DFT results

Within PBEsol, WC-type MoN [P-6m2] is found to have a mean density of states in a window of roughly ±0.2 eV centred on E_F of 0.552 states/eV per atom and an avg. Fermi velocity v_F of 6.183 10⁵ m/s.
Within MACE-MPA-0 (machine-learned potential), the (010) surface plane of Pb2O3 (lead sesquioxide) [#63] (film thickness 11.1 Å) is found to have a surface energy γ of 0.3 J m-2.
Within PBEsol, Se substituting for N in Ge3N4 [I-43d] (1 in 16) is found to have a cell length a of 6.952 Å, a ⟨d⟩ from the doped site to its 3 NNs of 2.338 Å and a change in average atomic volume of 6.454 %.
CuBiO3 [#167] was studied in PBEsol, where its mean density of states in a window of roughly ±0.4 eV centred on E_F equals 0.633 states/eV per atom.